First-principles data

Crystal; Symmetry; System; Theory; Result
GaPtSc2; P4/mmm; -; r²SCAN+rVV10; formation enthalpy -1.01 eV per atom
PdZr6Se2; P-62m; at a pressure of 10 GPa; PET-MAD-S 1.6 (machine-learned potential); volume 18.7 A^3/atom